{"formula": "an adlayer of atomic N on Ru(10-15)", "case": "1.35 nm² cell", "xc": "RPBE//rev-vdW-DF2", "remark": "the surface itself rearranges; lies above a mixture of thinner and denser layers in rev-vdW-DF2", "mean formation energy per adsorbate at 17.7 per nm², against N2(g) [eV]": 0.58}